We ran r²SCAN on W_{Zr} in YZrCo2 (space group P4/mmm) (1 in every 8 substituted) and found that its density of electronic states g(E) within roughly 0.4 eV on either side of the Fermi level is 0.489 states/eV per atom, its spin polarisation near the Fermi level is 39.80 %, its net magnetic moment of the simulation cell (spin only) is 12.81 μ_B and its max. atomic spin moment ms is 1.389 μ_B.
We ran PBEsol on a Cu3InSe4(100) slab (space group I-42m) (t_film = 5.6 Å) and found that its surface energy per unit area is 0.77 J m-2.
When LiBeAs (space group P63mc) is calculated with r²SCAN, the electron effective mass is 0.39 m_0.
We ran r2SCAN+rVV10 on a MoNiAs(10-10) slab (space group P-62m) (t_film = 20.6 Å) (remark: doubtful: it includes the strain energy of another functional's geometry) and found that its surface energy per unit area is 2.15 J m-2.
We ran r²SCAN on Nb substituting for Hf in HfTa5N6 (space group P-3m1) (1 in 4) and found that its density of electronic states g(E) within roughly 0.4 eV on either side of the Fermi level is 0.268 states/eV per atom.
We ran PBEsol on a La2Ni2Ga(010) slab (space group C2/c) (t_film = 5.5 Å) and found that its computed band gap is 0.00 eV.
When the (110) surface of Mg5PdAg4 (space group P4/mmm) (9.2 Å film) is calculated with PBEsol, the vacuum work function is 4.06 eV.
We ran PET-OMat-S (machine-learned potential) on Ge_{Al} in chalcopyrite copper aluminum disulfide (1 in every 8 substituted) and found that its substitution energy E_sub is 2.73 eV.